{"formula": "Ti in place of Zr at the 180° domain wall on (010) in polar orthorhombic (Pca21) ZrO2", "case": "with the tetragonal pattern kept and the polar layers in register, charge 0, defect at (0, 0, 0) of the non-polar parent's cell, one defect per 54 Å² of wall", "xc": "LDA on r²SCAN+rVV10 geometries", "remark": "not checked against measurements", "E_bind (defect–wall, positive when attractive) [eV]": 0.092, "unsigned energy difference of the defect between the two domains [eV]": 0.001}
{"formula": "proton bound to oxygen at the 180-degree domain wall on (010) in polar orthorhombic (Pca21) HfO2", "case": "locally Pbca, tetragonal mode reversed, no shift of the polar layers, q = +1, 4-coordinate O site, defect at (0.25, 0.25, 0.25) in the nonpolar parent cell, 53 Å² of wall per defect", "xc": "PBEsol on r²SCAN+rVV10 geometries", "remark": "not checked against measurements; the proton changes its anion as the wall passes; a lower form on the path isn't counted; uncorrected for its images' field, which can attract the wall", "E_bind (defect–wall, positive when attractive) [eV]": 0.258}